DFT results

[r2SCAN+rVV10] one O atom on free-standing graphene with a divacancy whose 4 rim atoms are replaced by O (remark: bonds of the sheet break open; a lower site may be missing; only between two bound sites, not for getting free; changing places with one of the sheet's atoms may be far easier; changing places with one of the sheet's atoms is probably far easier): zero-point energy correction to the permeation barrier from the adsorption site = -0.01 eV
[r2SCAN+rVV10] single F atom on free-standing 1L h-BN with a single B vacancy rimmed by 3 substitutional O atoms (remark: bonds of the sheet break open): zero-point energy correction to the permeation barrier from the adsorption site = 0.00 eV